With r2SCAN+rVV10, we obtain for a surface Ir atom (bonded to 9 Ir, and to N of the adsorbate; 0.2 Å above the adsorbate-free surface's top heavy atom; one of 2 alike) beside intact adsorbed Zr(NEtMe)4 on bare Ir(111) surface (surface concentration Γ = 0.63 nm⁻²) a min. Ir-Ir bond distance of 2.73 Å, a longest Ir–Ir bond length of 2.80 Å and a bond length between surface Ir and adsorbate N of 2.13 Å.